{"formula": "CH3 adsorbed on Mo(110) precovered with 6.2 Br per nm²", "case": "1.12 nm² cell", "xc": "rev-vdW-DF2", "shortest C-Mo distance (adsorbate C, surface Mo) [Å]": 2.26, "longest C-H bond length in the adsorbate [Å]": 1.12}